Computed values

| Formula | Space group | System | Theory | Remark | Result |
|---|---|---|---|---|---|
| RuCp2 adsorbed on TiN(111), with a full layer of O in the places of the next N, and H on one O in three | - | coverage 1.08 per nm², intact | vdW-DF2 | not checked against measurements; an idealized termination | adsorption energy, defined as E(adsorbate/surface) − E(surface) − E(free adsorbate) -0.76 eV |
| single gas-phase pair of neutral H and Ba atoms | - | screened-to-unscreened ratio of the internuclear potential, for the lowest state found | scalar-relativistic r2SCAN | not checked against measurements | screening function Φ(R = 1.2 Å) 0.00895; screening function Φ(R = 1.3 Å) 0.00556; screening function Φ(R = 1.4 Å) 0.00282; screening function Φ(R = 1.5 Å) 0.000585; screening function Φ(R = 1.6 Å) -0.00126; screening function Φ(R = 1.8 Å) -0.00401 |
| clean tungsten (110) surface | - | reaction Mo(NMe2)4 → Mo(NMe2)3* + NMe2* (Mo(NMe2)4 = tetrakis(dimethylamido)molybdenum) at a full inhibitor layer of butanethiol (bound by BuSH → C4H9* + S* + ½ H2; 2.7 per nm²), cell footprint 1.48 nm², gas pressure set to 10 Pa | transition-state theory on r2SCAN+rVV10 | not checked against measurements; an unconfirmed saddle; the inhibitors move aside, over an unknown barrier; with estimated vibrations | base-10 logarithm of the Arrhenius A factor for reaction from the adsorbed precursor state in s⁻¹ at 250 °C 8.6; log10 of the first-order rate constant for reaction of the adsorbed species, in s⁻¹, at 250 °C -8.1 |
| Si2N2O glass | - | reaction Si-N + HF → Si-F + H-N of one molecule with one Si-N bond, product of the attack on Si with 3 N and 1 O neighbours, at one 1.63 Å bond chosen for a low-lying transition state, the departing N joined to 2 Si at 126° to the bond | r2SCAN+rVV10 | a learned potential made the glass; the molecule splits at another bond first; the attacked bond doesn't fully break | partial charge of the attacked silicon from Bader analysis 3.18 e; Bader charge on the leaving N atom -1.96 e; net Bader charge on the reacting molecule's F -0.88 e; q_Bader(transferred H) 0.42 e |
| C2H4 adsorbed on C49 TiSi2(021) with Si termination (a < c < b setting) | - | - | optB88-vdW//rev-vdW-DF2 | the same calculation in rev-vdW-DF2 missed its lab check on binding energies | Gibbs adsorption energy within the harmonic approximation at 200 °C and 10 Pa 0.11 eV; Gibbs adsorption energy within the harmonic approximation at 300 °C and 10 Pa 0.37 eV; Gibbs adsorption energy within the harmonic approximation at 400 °C and 10 Pa 0.62 eV |
| gas-phase reaction Ba(thd)2 → Ba(thd) + thd | - | thd: 2,2,6,6-tetramethyl-3,5-heptanedionato | a collision-limit estimate on r2SCAN-D4//PBE0-D3(BJ) | not checked against measurements | upper limit of log10 k∞ (k∞ in s⁻¹) at 200 °C -30.5; upper limit of log10 k∞ (k∞ in s⁻¹) at 300 °C -21.5; upper limit of log10 k∞ (k∞ in s⁻¹) at 400 °C -15.1 |
| gaseous NbCl | - | name: niobium monochloride | r2SCAN-D4//ωB97X-D3(BJ) | not checked against measurements | vertical ionization potential 7.38 eV; adiabatic ionization energy 7.30 eV; vertical electron affinity (VEA) 0.78 eV |
| Os2Al3 | #139 | migration of a lattice Os atom into a neighboring V_Os site, jump distance 3.11 Å, fractional displacement (0, -1, 0) | RPBE + a wind-force scattering model | the same calculation in r2SCAN missed its lab check; its sign is often wrong in transition metals | electromigration wind-force coefficient K, Z*_wind × ρ, with j parallel to the jump vector (negative = force in the direction of electron flow) -501 micro-ohm cm |
| rutile-structured TiO2 | - | (100) film strained 25% of the way to the lattice of RuO2, space group Pnn2 | PBEsol | not checked against measurements | lowest zone-center optical phonon frequency of the 24-atom cell without LO-TO splitting 28 cm⁻¹; maximum optical phonon frequency at Γ (24-atom cell, LO–TO splitting neglected) 798 cm⁻¹ |
| InGaZnO4 in the amorphous phase | - | Ga atom (bonded to 4 O; 3.52 Å from the defect) at an O vacancy holding two H (charge 0; as one H on metal and a hydroxyl; the missing O was bonded to 3 In; nearest metals In at 2.0 Å, In at 2.1 Å, In at 2.3 Å, Zn at 3.0 Å and Zn at 3.2 Å) | r²SCAN | such values missed their lab check; a learned potential made the glass; it may ionize in a larger cell; includes a lasting rearrangement of the glass | ⁷¹Ga quadrupole coupling C_Q (eQV_zz/h) 26.3 MHz; electric field gradient asymmetry parameter 0.81 |
| substitutional H at the Al site 2.2 Å below the Al/Ir-terminated IrAl(110) surface | - | H sits at the side of the vacancy, whose formation is included | rev-vdW-DF2 | - | H z-coordinate relative to the top atoms of the clean slab (positive towards vacuum) -1.32 Å; displacement Δr of H from its nominal lattice site 0.92 Å; nearest-neighbor H–Ir distance 1.76 Å; AIM atomic charge q_H -0.05 e; largest host-lattice atomic displacement u_max 0.12 Å |
| monoclinic HfO2 | P21/c | Ti on Hf's site next to interstitial H, charge 0, spin 1/2, about C1 symmetry, nucleus: O with 1 H at 0.99 Å, 1 Ti at 2.15 Å and 2 Hf at 2.18 to 2.25 Å, 2.15 Å from the atom with the most spin | r2SCAN on HSE06 geometries | in a test radical the isotropic part was over 25% off the all-electron value | isotropic hyperfine interaction with the oxygen-17 nucleus 1.14 MHz; axial component of the ¹⁷O hyperfine tensor, (A∥ − A_iso)/2 -0.83 MHz |
| electron-attachment-induced cleavage of vapor-phase CHClBr2 into neutral CHBr2 and the atomic chlorine anion | - | - | PBE0-D3(BJ)//ωB97X-D3(BJ) | not checked against measurements | 0 K thermochemical threshold energy -0.41 eV |
| adsorbate-free Ru(0001) | - | C atom (bonded to 3 H and N; one of 8 alike) of intact adsorbed Hf(NMe2)4, areal coverage of 0.99 per square nanometer | r2SCAN+rVV10 | - | min. C-H bond distance 1.09 Å; longest C–H bond length 1.11 Å; d(C–N) 1.47 Å; height along the surface normal, measured from the adsorbate-free slab's topmost heavy atom 2.8 Å |
| monoclinic P21/c phase of Hf0.5Zr0.5O2 with 12.5% substitutional V on the cation sublattice, compensated by vacancies on 3.12% of the same sublattice | - | zero stress, one Zr14Hf13V4O64 special quasirandom structure (SQS) | r²SCAN | not checked against measurements | relative energy with respect to the ferroelectric Pca2_1 phase -59.8 meV per formula unit |
| additional nickel atom in the amorphous Si3N4 matrix | - | most stable site in each amorphous cell, cell-averaged | PBEsol on r2SCAN geometries | not checked against measurements; a learned potential made the glass; the guest binds to a flaw of the glass in some cells; this method may prefer other sites | (+/0) donor level above the valence band 1.05 eV |
| copper (Cu) | #225 | substitutional Cl-Cl pair on Cu sites, 108-site cell, d_pair = 4.85 Å, site-to-site distance 4.37 Å, 2 host neighbors in common | PBEsol on rescaled r2SCAN geometries | the same calculation in r2SCAN missed its lab check on indium's pairs in Cu and Ag; the interaction reaches far, so further shells and periodic images may matter | binding energy (positive for attraction) -0.064 eV |
| elementary step SiI3CH3* → SiI2CH3* + I* on Si-terminated MoSi2(10-11) (hexagonal phase) | - | - | optB88-vdW//rev-vdW-DF2 | not checked against measurements; the surface itself rearranges | reaction energy at infinite separation of the adsorbed species -1.21 eV |
| gaseous Mo(CO)4(NH3) | - | name: amminetetracarbonylmolybdenum | ωB97X-D3(BJ) | - | shortest centre–ligand Mo–C bond distance 1.920 Å; longest Mo–C distance from the central atom to a ligand 2.043 Å; Mo–N distance 2.333 Å; narrowest C–Mo–C angle 87 °; largest ∠C–Mo–C 172 °; minimum C-Mo-N angle 93 ° |
| Zn on Ir(111) in pseudomorphic registry | - | - | RPBE | the same calculation in r2SCAN+rVV10 missed its lab check on wetting | energy change per atom on transferring metal from its unstrained bulk to monolayer 1 (negative when it wets) -0.74 eV; formation energy per atom of monolayer 2 relative to the unstrained bulk metal -0.09 eV; formation energy per atom of monolayer 3 relative to the unstrained bulk metal -0.02 eV; change in surface free energy from the first ML at 0 K, with the metal chemical potential set to the bulk metal -1.81 J/m^2; Eb(1 ML) = (E_slab + N E_atom − EML/slab)/N 1.48 eV; energy per film atom to move the first monolayer from on top of the substrate to just below its top layer 0.35 eV |
| amorphous In-Ga-Zn oxide (In:Ga:Zn = 4:2:3) | - | In atom (with a share of the trapped electrons; neighbours O at 2.10, 2.13 and 2.23 Å; nearest metal Zn at 2.61 Å; 4.19 Å from the defect) at an O vacancy holding one H (charge -1; as H on metal; the missing O was bonded to 3 In and 1 Zn; nearest metals In at 2.2 Å, In at 2.2 Å, Zn at 2.3 Å, In at 2.3 Å and Ga at 3.2 Å) | HSE06 ΔSCF on r2SCAN geometries | not checked against measurements; a learned potential made the glass; it may ionize in a larger cell; metals trap two of the electrons, and in HSE06 such forms are almost never as stable as charge +1; without the cell's charged background, about 0.2 eV higher per unit of positive charge | In 3d XPS binding energy shift vs. the mean over In atoms in the defect-free film -0.87 eV |
| amorphous SiO2 with a surface OH density of 4.1 nm⁻² | - | C atom (in C6H16N, which has no bond to the surface; bonded to 2 H, N and C; one of 3 alike) of reacted NEt3 (turned into C6H16N (with H from the slab, with no bond to the surface)), areal coverage of 0.69 per square nanometer | r2SCAN ΔSCF on r2SCAN+rVV10 geometries | its lab check passed, but had no case like this; one small patch, and a learned potential made the glass; the surface is metastable, as it has a lower form; other products may be lower | C 1s binding energy (referenced to the vacuum level of the adsorbate-free surface, calibrated to one measured line) 291.79 eV |
| dissociation step *Rh(C2H4)F5 → *RhF5 + *C2H4 on the (111) facet of Rh | - | - | optB88-vdW//rev-vdW-DF2 | this method puts whole depositions too far uphill | reaction energy at infinite separation of the adsorbed species -0.36 eV |
| eta2-CuAl | C2/m | (011) top surface, current along [01-1], single crystal with fully diffuse surfaces | r2SCAN + a Boltzmann size-effect model | not checked against measurements; its bulk resistivity comes from a calculation that missed its lab check | square-wire resistivity at 295 K and 5 nm linewidth 29.0 micro-ohm cm; square-wire resistivity at 295 K and 10 nm linewidth 16.6 micro-ohm cm; square-wire resistivity at 295 K and 20 nm linewidth 10.3 micro-ohm cm |
| Ca-Ti co-doped wurtzite GaN with 12.5% Ca and 12.5% Ti on the cation sites | - | zero pressure, one Ga36Ca6Ti6N48 SQS, single-domain state | r2SCAN+rVV10 | this method missed its lab check | d33 piezoelectric coefficient 6.3 pm/V; d31 piezoelectric coefficient -2.6 pm/V; d15 piezoelectric coefficient -3.6 pm/V; d33,f (clamped film, along c) 4.21 pm/V |
| electron-attachment-induced fragmentation of vapor-phase IrHCl into IrH⁻ and neutral Cl | - | - | B2GP-PLYP-D3(BJ)//ωB97X-D3(BJ) | not checked against measurements; spin-contaminated | 0 K thermochemical threshold energy 2.16 eV |
| Mo | Im-3m | interstitial Cl | RPBE | not checked against measurements; may not be converged with the cell's size | relative formation energy of Cl (most stable site = 0) 2.84 eV |
| the reaction CH3CH2CH2CH2* → CH3CH2CH2CH* + H* on Ni/Si-terminated NiSi(010) (axes b < a < c) | - | - | optB88-vdW//rev-vdW-DF2 | the same calculation in rev-vdW-DF2 missed its lab check | ETS − EIS, with the adsorbed reactant as initial state 1.40 eV |
| N2 adsorbed on Ir(211) | - | - | rev-vdW-DF2 | - | ΔZPE of adsorption 0.06 eV; net QTAIM charge on the adsorbate -0.21 e; ΔΦ_ads at an area of 1.09 nm² per adsorbate 0.05 eV; highest adsorbate normal-mode frequency (harmonic approximation) 2126 cm⁻¹ |
| additional magnesium atom in the amorphous SiO2 matrix | - | defect charge +2, ensemble average over cells | DD-PBE0 on r2SCAN geometries | not checked against measurements; a learned potential made the glass | barrier for 10 Å migration out of its deepest site 1.34 eV |
| amorphous In-Ga oxide (In:Ga = 3:1) | - | In atom (bonded to 6 O at 2.13 to 2.32 Å), defect-free, quenched sample 4 | LAK on r2SCAN geometries | such values missed their lab check, which had only other elements; a learned potential made the glass; the sign means little, as η is near 1 | C_Q (e²qQ/h) of ¹¹⁵In 165 MHz |
| the gas-phase reaction InH2(OEt) → InH2(OH) + C2H4 | - | - | CCSD(T)//PBE0-D3(BJ) | not checked against measurements | one-step enthalpic barrier at 298 K 253.8 kJ mol⁻¹ |